{"compound": "rhombohedral BiGaTe2", "space_group": "No. 160", "method": "r²SCAN", "ρ_calc [g/cm3]": 6.53, "formation energy with respect to competing phases [meV per atom]": 180, "energy of cohesion [eV per atom]": 2.57}
{"compound": "rhombohedral Tl2GeTeO6", "space_group": "No. 146", "method": "r²SCAN+rVV10", "ρ_calc [g/cm3]": 7.15, "formation energy with respect to competing phases [meV per atom]": -23, "energy of cohesion [eV per atom]": 4.17}
{"compound": "CoRh18Zn10B8", "space_group": "P4/mbm", "method": "r²SCAN", "ρ_calc [g/cm3]": 9.85, "formation energy with respect to competing phases [meV per atom]": 24, "energy of cohesion [eV per atom]": 4.95, "density of states at the Fermi level [per eV per atom]": 0.31}
{"compound": "trigonal La4Te2I3", "space_group": "No. 164", "method": "optB86b-vdW", "ρ_calc [g/cm3]": 6.07, "formation energy with respect to competing phases [meV per atom]": 34, "density of states at the Fermi level [per eV per atom]": 0.72}
{"compound": "tetragonal Sc2CoIr5B2", "space_group": "No. 127", "system": "ISPIN = 1", "method": "r²SCAN", "ρ_calc [g/cm3]": 14.41, "energy of cohesion [eV per atom]": 6.74, "density of states at the Fermi level [per eV per atom]": 0.673}
{"compound": "orthorhombic SnSb2O6", "space_group": "No. 62", "system": "ISPIN = 1", "method": "r²SCAN", "ρ_calc [g/cm3]": 6.34, "energy of cohesion [eV per atom]": 4.26}
{"compound": "triclinic (NO2)8Pd(AsF6)7F6", "space_group": "No. 2", "method": "r²SCAN+rVV10", "ρ_calc [g/cm3]": 3.30, "formation energy with respect to competing phases [meV per atom]": 1, "energy of cohesion [eV per atom]": 3.51}
{"compound": "tetragonal MgNiIn4", "space_group": "No. 140", "method": "r²SCAN", "ρ_calc [g/cm3]": 7.10, "formation energy with respect to competing phases [meV per atom]": 34, "energy of cohesion [eV per atom]": 2.77, "density of states at the Fermi level [per eV per atom]": 0.40}
{"compound": "double perovskite Ca2FeWO6", "method": "r²SCAN+U", "ρ_calc [g/cm3]": 5.85, "formation energy with respect to competing phases [meV per atom]": -13}
{"compound": "rhombohedral CuGeAsSe", "space_group": "No. 160", "method": "r²SCANh", "ρ_calc [g/cm3]": 5.58, "formation energy with respect to competing phases [meV per atom]": -10}
{"compound": "tetragonal Rh2NbIn", "space_group": "No. 139", "method": "r²SCAN+rVV10", "ρ_calc [g/cm3]": 10.81, "formation energy with respect to competing phases [meV per atom]": -20, "energy of cohesion [eV per atom]": 5.80, "density of states at the Fermi level [per eV per atom]": 0.48}
{"compound": "rhombohedral Pt9Ag17Tl", "space_group": "No. 160", "system": "ISPIN = 1", "method": "r²SCAN", "ρ_calc [g/cm3]": 14.10, "energy of cohesion [eV per atom]": 3.82, "density of states at the Fermi level [per eV per atom]": 0.353}
{"compound": "NaY2NS2", "space_group": "P-3m1", "method": "r²SCAN", "ρ_calc [g/cm3]": 3.98, "formation energy with respect to competing phases [meV per atom]": 114, "energy of cohesion [eV per atom]": 5.31}
{"compound": "cubic Y2RhGa", "space_group": "No. 225", "method": "r²SCAN", "ρ_calc [g/cm3]": 6.79, "formation energy with respect to competing phases [meV per atom]": 97, "energy of cohesion [eV per atom]": 4.85, "density of states at the Fermi level [per eV per atom]": 0.49}